Calculated properties

When tetragonal Ca₂YZn₃ in P4/mmm is calculated with PET-OMAD-S (machine-learned potential), the heat of formation is -0.29 eV atom⁻¹.
We ran B3LYP on ScBi3Se4TeS in Cm (remark: doubtful: it includes the strain energy of another functional's geometry) and found that its mixing enthalpy with respect to C2/m Bi₄Se₄TeS and C2/m Sc₄Se₄TeS is -2.442 meV atom⁻¹.